Calculated properties

wurtzite AlN with 16.7% Zn and 16.7% Si on the cation sublattice, stress-free, one quasi-random Al32Zn8Si8N48 cell, uniform polarization reversal through the layered hexagonal structure | r2SCAN+rVV10 | volume per cation site at the transition state: 19.60 Å³ | c/a at the transition state: 1.283 | calculated energy gap (at the transition state): 2.6 eV
Al1 N2 Ti1 (No. 141), Cu–vacancy pair moving on the N sublattice, an ordered alloy | PBEsol on r2SCAN geometries (remark: the same calculation in r2SCAN missed its lab check) | activation energy of diffusion at a fixed vacancy concentration: 2.65 eV
Si(100)-(2×1):H (one H on each dimer atom) with 3.4 H per nm² replaced by F, removal of one surface atom as SiF(g), 1.18 nm² cell | RPBE//r2SCAN+rVV10 (remark: not checked against measurements; an upper bound) | lowest-energy removal cost among the sites examined, any ligands taken off the surface: 5.31 eV
tetragonal PTO (No. 99), S-for-O substitution, on the 1b site with 1 Ti neighbours at a mean 1.76 Å | r2SCAN with HSE06 band edges (remark: an unsure finite-size correction; the host's gap is unsure) | (6+/0) defect level above the top of the valence band: 0.47 eV | (6+/0) defect level below the bottom of the conduction band: 2.58 eV
SiClCH2CHCH2(ads) → SiCH2CHCH2(ads) + Cl(ads) on Ni-terminated δ-Ni2Si(100) (axes b < a < c) | RPBE//rev-vdW-DF2 | barrier height from the adsorbed reactant to the transition state: 0.36 eV
trimolybdenum silicide (No. 223), bound F–vacancy pair, with the vacancy on the Mo site, | PBEsol on rescaled r2SCAN geometries (remark: not checked against measurements) | log₁₀(N_vac/N_host) for a trapped F fraction of 0.5 at T = 100 °C: -46.4 | log₁₀(N_vac/N_host) for a trapped F fraction of 0.5 at T = 400 °C: -25.9 | log₁₀(N_vac/N_host) for a trapped F fraction of 0.5 at T = 800 °C: -16.4
Hf1 Ni2 Sb1 (No. 194), r2SCAN structure | LAK + Boltzmann transport with a constant mean free path (remark: not checked against measurements) | orbital magnetoresistance with the field perpendicular to the current (three-axis average, field × mean free path = 100 T nm): 1.4 % | orbital magnetoresistance with the field perpendicular to the current (three-axis average, field × mean free path = 1000 T nm): 33 % | orbital magnetoresistance with field parallel to current (average of three axes, B times mean free path = 100 T nm): 0.39 % | orbital magnetoresistance with field parallel to current (average of three axes, B times mean free path = 1000 T nm): 10 %
B at the coincidence interface of Mo(110) with Ti-terminated TiN(111), most stable interstitial site, one solute atom per 0.98 nm², matched at 14:13 surface cells, rotated by 0.8°, TiN strained by 0.2% and -2.7% | r2SCAN (remark: not checked against measurements; an idealized interface, with no sites tried inside the TiN) | segregation energy from interstitial solution in bulk molybdenum (negative when the solute is bound): -1.94 eV